Calculated properties

We ran r²SCAN on ordered Cu₃Ge₀.₇₅Si₀.₂₅ in P4/mmm and found that its wavelength (dip in reflectance) is 420 nm and its reflectance (dip in reflectance) is 39 %.

When BaAuAl in P2₁3 is calculated with r²SCAN, the wavelength (dip in reflectance) is 580 nm and the reflectance (dip in reflectance) is 50 %.

When CaHf₃Zr₂N₆ in C2/m is calculated with r²SCAN, the wavelength (dip in reflectance) is 410 nm and the reflectance (dip in reflectance) is 15 %.

When Nb₂PtTe₆ in C2/m is calculated with r2SCAN+rVV10, the wavelength (dip in reflectance) is 520 nm and the reflectance (dip in reflectance) is 40 %.

We ran r²SCAN on BaAu₄In₂ in I4/mcm and found that its wavelength (dip in reflectance) is 700 nm and its reflectance (dip in reflectance) is 55 %.

When Ni2IrZn4 in I4/mmm is calculated with r²SCAN, the wavelength (dip in reflectance) is 720 nm and the reflectance (dip in reflectance) is 54 %.

When Zr₃RuCu₂ in P4/mmm is calculated with r²SCAN, the wavelength (dip in reflectance) is 390 nm and the reflectance (dip in reflectance) is 39 %.

We ran r²SCAN on Zr₄AuC₂Sb in P-6m2 and found that its wavelength (dip in reflectance) is 510 nm and its reflectance (dip in reflectance) is 40 %.